Computed values

Task: estimate the PBEsol result for Ba2AuCu2 [R-3m].
Answer: cell volume per atom 32 Å^3/atom

Task: estimate the HISS+SOC result for monoclinic TiCdCu2S2Se2 [No. 5].
Answer: calculated E_gap 2.0 eV

Q: What does mBEEF give for cubic Co2LiSi [No. 225]?
A: The density of states within about 0.2 eV of the Fermi energy is 0.322 states/eV per atom and the mean Fermi speed is 6.349 10⁵ m/s.

Task: estimate the PBEsol result for W3VC4 [P-6m2] (remark: without LO-TO splitting).
Answer: highest Γ-point phonon frequency 755 cm^-1

Task: estimate the rVV10 result for hexagonal PrHI2 [No. 194].
Answer: magnetic moment per atom 0.5 μB/atom

Task: estimate the MS1 result for orthorhombic HgZnRh4Nb2 [No. 65].
Answer: cell volume per atom 15 Å^3/atom

Q: What does LDA give for GaAlAs2 [P3m1]?
A: The cell volume per atom is 22 Å^3/atom.

Q: What does PBEsol0 give for Cu2CdCl4 [P-42m]?
A: The calculated Eg^dir is 3.102 eV.

Task: estimate the PBEsol result for rhombohedral Y2MgSiO6 [No. 148].
Answer: εs 29

Q: What does r2SCAN+D3(BJ) give for orthorhombic Li4WTa5 [No. 65]?
A: The ΔHf is 0.4 eV atom⁻¹.

Task: estimate the SevenNet-l3i5 (machine-learned potential) result for orthorhombic Ga3InPSb2As [No. 25] (under uniaxial strain of -3% in the [001] direction, other dimensions fixed).
Answer: energy relative to the unstrained structure 5.859 meV atom⁻¹ and uniaxial stress (+ tensile, − compressive) -2.342 GPa

Task: estimate the HISS result for trigonal Pt2ZrS3Se3 [No. 156].
Answer: calculated E_gap 0.9 eV